DFT results

Neutral antisite Se on the Te sublattice (3-fold site) in a sheet of Te2Se (periodic cell with 48 atoms) was studied in HSE06 (remark: doubtful), where its VBM depth below vacuum equals 6.0 eV.
Ca4FeO5 (100) in I4/m (film thickness 14.7 Å) was studied in MS-B86bl, where its VBM depth below vacuum equals 1.7 eV.
Zn4O3S (100) in I-42m (film thickness 11.9 Å) was studied in BLYP, where its VBM depth below vacuum equals 4.0 eV.
Zn2WO4 (001) in C2/c (film thickness 10.8 Å) was studied in WC (remark: doubtful: the cells may differ in a second way, such as a distortion that only some of them made, so their differences needn't come from the stated change), where its VBM depth below vacuum equals 4.8 eV.